Simulation summary

According to PBEsol ΔSCF on r²SCAN+rVV10 geometries, a surface Si atom (bonded to Cl and 2 Si, and to F of the adsorbate; 1.7 Å below the adsorbate-free surface's top heavy atom; one of 2 alike) beside reacted F2 (split into 2 × F (on Si)) on Si(100)-(2×1), with one Cl on each dimer atom (coverage 0.85 per nm²) (remark: other products may be lower) has a Si 2p3/2 binding energy (referenced to the vacuum level of the adsorbate-free surface, calibrated to one measured line) of 106.76 eV and a Si 2p3/2 chemical shift referenced to the substrate's own Si 2p3/2 line of 1.75 eV.